Computed values

Q: What does r²SCAN+D3(BJ)-ATM give for P substituting for S in In2S2Te (I41md) (1 in 12) (remark: doubtful: the moment doesn't fit the electron count, so bands are partly filled on this k-mesh)?
A: The calculated maximum gap around the Fermi energy is 1.702 eV and the calculated energy gap between occupied and unoccupied states is 0.000 eV.

Q: What does PBEsol give for an ultrathin sheet of trigonal Al2 Mg2 Se5 (#164) (1-layer slab)?
A: The EA is 3.38 eV.

Task: estimate the BEEF-vdW result for the hexagonal Al3 Ti2 Zn1 (10-10) surface (#194) (4.4 Å slab).
Answer: E_vac − E_F 4.30 eV

Q: What does BEEF-vdW give for the rhombohedral Ca1 Nb1 O3 (11-20) surface (#161) (5.6 Å slab)?
A: The E_vac − E_F is 3.01 eV.

Task: estimate the HSE06 result for the tetragonal Ag8 Ni1 (110) surface (#139) (18.0 Å slab).
Answer: DOS near E_F (about ±0.2 eV) 0.248 states/eV per atom

Task: estimate the r²SCAN+rVV10 result for the orthorhombic Ni3 Si4 Ti2 (110) surface (#64) (9.4 Å slab).
Answer: calculated bandgap 0.00 eV

Q: What does r²SCAN+rVV10 give for Pb substituting for In (site 1 of 2) in ZnIn2MnO6 (R3) (1 in 8)?
A: The total spin magnetic moment of the cell is 11 μ_B and the highest spin magnetic moment among all atomic sites is 2.651 μ_B.

Q: What does r2SCAN give for Si substituting for Al (4-fold site) in In4Al2N5As (Cm) (1 in 6)?
A: The DOS near E_F (about ±0.4 eV) is 0.098 states/eV per atom.

Task: estimate the HSE06 result for the orthorhombic Au1 Hf2 Pd2 (001) surface (#63) (9.7 Å slab).
Answer: calculated bandgap 0.00 eV

Task: estimate the HSE06 result for LaPtGa2Al (Imm2) (remark: doubtful: it includes the strain energy of another functional's geometry).
Answer: E_f -0.99 eV/atom

Task: estimate the BEEF-vdW result for trigonal Co1 Ni2 Si4 Ti2 (#156).
Answer: DOS near E_F (about ±0.2 eV) 0.325 states/eV per atom

Q: What does r2SCAN give for tetragonal Bi2 O1 Sr4 (#107)?
A: The average volume per atom is 31.8 Å³/atom.